Computed values

PBEsol gives the (001) surface of MgGeO3 (C2/m) (18.7 Å film) a mean nearest-neighbour (NN) spacing of 1.875 Å, a vertical distance between the film's topmost and bottommost nuclei of 16.70 Å and a shortest interatomic distance of 1.739 Å.
PBEsol gives a two-dimensional (2D) nanosheet of Zr₂Ti₂S₅Se₃ a mean nearest-neighbour (NN) spacing of 2.472 Å, a vertical height h between the lowest and highest atoms of 3.205 Å, an a of 6.130 Å, a unit-cell edge length b of 7.053 Å and an average distance from Ti to its 6 nearest neighbors of 2.473 Å.
r2SCAN gives the (010) surface of PbSO3 (P21/m) (8.1 Å film) a mean nearest-neighbour (NN) spacing of 1.728 Å, a vertical distance between the film's topmost and bottommost nuclei of 7.582 Å and a shortest interatomic distance of 1.507 Å.
PBE predicts that a chalcopyrite AgGaSe₂(110) slab (film thickness 6.4 Å) has a valence band maximum below the vacuum level of 5.7 eV.
PBE0@PBE predicts that Bi5SbTe9 (Cm) has a computed band gap of 1.0 eV.
PBE+D3(BJ) predicts that TaMo₂S₅Se (Cm) has an a of 11.99 Å, a unit-cell edge length b of 3.235 Å, a unit-cell parameter c of 9.553 Å, a calculated density of 6.313 g/cc, a mean nearest-neighbour (NN) spacing of 2.422 Å and a ∠(a, c) of the conventional cell of 119.7 deg.
LDA predicts that an ordered K₀.₆Na₀.₄Cl(010) slab (Immm) (film thickness 6.1 Å) has an electron affinity χ of 1.7 eV.
SevenNet-0 (machine-learned potential) gives Na₄IrO₄ (I4/m) a mean atomic volume of 14 Å^3/atom.
MEAM (force field) gives D03 FeCo₃ a bulk modulus of 214 GPa.
PET-OMat-S (machine-learned potential) predicts that a neutral Se monovacancy (VSe) (6-fold site) in Ti₃Se₄ (P6₃/m) (Ti-rich environment, 28 atoms per supercell) has a defect formation energy of 1.5 eV.
HSE06@PBE gives WMo₃S₅Se₃ (Cm) a computed largest energy gap near the Fermi level of 1.250 eV and a computed highest occupied to lowest unoccupied eigenvalue gap of 1.250 eV.
PW91 gives Mo₂N (P6₃/mmc) a N(E) within ~0.4 eV of EF of 0.718 states/eV per atom.
PBE predicts that a TiN(110) slab (film thickness 6.0 Å) has a mean nearest-neighbour (NN) spacing of 2.011 Å, a vertical distance between the film's topmost and bottommost nuclei of 4.440 Å and a shortest interatomic distance of 1.976 Å.
r²SCAN+rVV10 gives P on the Se site (PSe) (site 4 of 4) in WHf₃Se₈ (Pmm2) (1 in every 16 substituted) a N(E) within ~0.4 eV of EF of 0.363 states/eV per atom.
r2SCAN gives B₃NP₂ (Imm2) a formation energy from the elements of -0.4 eV per atom.
WC gives a neutral Sb vacancy (site 1 of 5) in In2Ga3Sb5 (Cm) (30-atom cell) a N(E) within ~0.4 eV of EF of 0.183 states/eV per atom.